First-principles data

When the Mn adatom defect in free-standing monolayer MoS2 (2H phase) is calculated with HSE06, the thermodynamically stable charge state with the Fermi level at mid-gap is 1 e, the upper end of the range of stable charges is 1 e and the smallest stable q (signed) is 0.00 e.
We ran HSE06 on the As adatom defect in free-standing monolayer WS2 (2H phase) (remark: a charge is only barely stable) and found that its thermodynamically stable charge state with the Fermi level at mid-gap is 0.00 e, its upper end of the range of stable charges is 1 e and its smallest stable q (signed) is -1 e.
When freestanding monolayer h-BN with Ru substituted at the B site is calculated with rev-vdW-DF2, the thermodynamically stable charge state with the Fermi level at mid-gap is 0.00 e.
When In_S defect in a free-standing 1T-SnS2 monolayer is calculated with rev-vdW-DF2 (remark: a further charge may be stable), the thermodynamically stable charge state with the Fermi level at mid-gap is 1 e.
When Mo on W's site in free-standing monolayer WSe2 (2H) under 4% biaxial tension is calculated with dielectric-dependent range-separated hybrid r²SCAN, the thermodynamically stable charge state with the Fermi level at mid-gap is 0.00 e and the unique stable charge state is 0.00 e.
We ran r²SCAN+rVV10 on S adatom on free-standing monolayer InSe and found that its thermodynamically stable charge state with the Fermi level at mid-gap is 0.00 e.
We ran rev-vdW-DF2 with HSE06 band edges on K on Ge's site in zinc-blende GeSi [F-43m] (with the pure elements as reservoirs) (remark: not converged with the cell's size; not checked against measurements) and found that its equilibrium charge state for a mid-gap Fermi level is 0.00 e.
We ran dielectric-dependent range-separated hybrid r²SCAN on single N adatom on a freestanding 1T-SnSe2 monolayer (remark: a further charge may be stable; a charge is only barely stable) and found that its thermodynamically stable charge state with the Fermi level at mid-gap is 0.00 e, its upper end of the range of stable charges is 2 e and its smallest stable q (signed) is -1 e.